ordered In$_{0.5}$Al$_{0.5}$Sb in P-4m2 was studied in strained cells' levels (r²SCAN, without spin-orbit coupling), where its CBM deformation potential E$_{def}$ equals 7.3 eV.

Within strained cells' levels (r²SCAN, without spin-orbit coupling), Al$_2$CaP$_2$ in P6$_3$/mmc is found to have a CBM deformation potential E$_{def}$ of 4.0 eV.

CdCu$_2$SiTe$_2$Se$_2$ in Fmm2 was studied in strained cells' levels (r²SCAN, without spin-orbit coupling), where its CBM deformation potential E$_{def}$ equals 4.6 eV.

Sc$_2$SeS$_2$ in Immm was studied in strained cells' levels (r²SCAN, without spin-orbit coupling), where its CBM deformation potential E$_{def}$ equals 3.4 eV.

Within strained cells' levels (r²SCAN, without spin-orbit coupling), ordered Mg$_{0.5}$Hg$_{0.5}$S in P-4m2 is found to have a CBM deformation potential E$_{def}$ of 3.2 eV.

Within strained cells' levels (r²SCAN, without spin-orbit coupling), MoLa$_6$O$_{12}$ in R-3 is found to have a CBM deformation potential E$_{def}$ of 1.8 eV.

Within strained cells' levels (r²SCAN, without spin-orbit coupling), chalcopyrite-type NaPN$_2$ is found to have a CBM deformation potential E$_{def}$ of 1.0 eV.

GaY$_3$S$_6$ in Cmc2$_1$ was studied in strained cells' levels (r²SCAN, without spin-orbit coupling), where its CBM deformation potential E$_{def}$ equals 2.1 eV.

Within strained cells' levels (r²SCAN, without spin-orbit coupling), chalcopyrite cadmium tin diphosphide in I-42d is found to have a CBM deformation potential E$_{def}$ of 6.4 eV.

InAsSe in Pnma was studied in strained cells' levels (r²SCAN, without spin-orbit coupling), where its CBM deformation potential E$_{def}$ equals 3.2 eV.

LiCuV2O6 in R3 (temperature: 300, bands: hse06, carriers: electrons, doping: 19) was studied in strained cells' levels (r²SCAN, without spin-orbit coupling), where its CBM deformation potential E$_{def}$ equals 0.9 eV.

InRbTe$_2$ in I4/mcm was studied in strained cells' levels (r²SCAN, without spin-orbit coupling), where its CBM deformation potential E$_{def}$ equals 1.0 eV.